Computed values

DFT (PBE) run on β-Ge3N4 (P63/m), Al substituting for Ge, 1 in 12 (remark: doubtful) finished: net spin magnetisation per cell = 0.007 μ_B, maximum spin magnetic moment on a single atom = 0.001 μ_B
r2SCAN+rVV10 run on Al3PAs2 (Imm2), neutral phosphorus vacancy, 30-atom cell finished: net spin magnetisation per cell = 1 μ_B, maximum spin magnetic moment on a single atom = 0.105 μ_B
HSEsol run on copper chromium bromide (CuCrBr4) (P2/m), tellurium-on-bromine substitution (next to 1 Cr and 2 Cu), 1 in 16 finished: net spin magnetisation per cell = 11 μ_B, maximum spin magnetic moment on a single atom = 3.131 μ_B
r2SCAN+rVV10 run on rhodochrosite (manganous carbonate), neutral fluorine interstitial, 40-atom cell finished: net spin magnetisation per cell = 1 μ_B, maximum spin magnetic moment on a single atom = 4.254 μ_B
DFT (LDA) run on AgO4I (I-42m), selenium-on-iodine substitution, 1 in 4 (remark: doubtful) finished: net spin magnetisation per cell = 0.000 μ_B, maximum spin magnetic moment on a single atom = 0.000 μ_B
PBE+rVV10L+U run on chromium silicon tritelluride (R-3), bismuth-on-silicon substitution, 1 in 6 (remark: doubtful: the moment doesn't fit the electron count, so bands are partly filled on this k-mesh) finished: net spin magnetisation per cell = 17.93 μ_B, maximum spin magnetic moment on a single atom = 3.605 μ_B
DFT (PBE) run on lanthanum yttrium lutetium oxide (LaY2LuO6) (P3m1), hafnium-on-yttrium substitution (4-fold site), 1 in 6 (remark: doubtful) finished: net spin magnetisation per cell = 0.203 μ_B, maximum spin magnetic moment on a single atom = 0.023 μ_B
DFT (r2SCAN) run on PdPt3S3Te (Pm), iron-on-platinum substitution (next to 2 S and 2 Te), 16.7% Fe (remark: doubtful: the moment doesn't fit the electron count, so bands are partly filled on this k-mesh) finished: net spin magnetisation per cell = 3.878 μ_B, maximum spin magnetic moment on a single atom = 3.032 μ_B